First-principles data

compound & symmetry & case & theory & result \\
\hline
rhombohedral ScIn2GaO6 & R3 & (10-10)-plane biaxial strain: -3% & DFT-PBEsol & avg. in-plane stress (+ = tension) -8.011 GPa \\
hexagonal Ba6GaN5 & P63/mcm & - & DFT-PBE & mean atomic volume 25.2 A^3/atom \\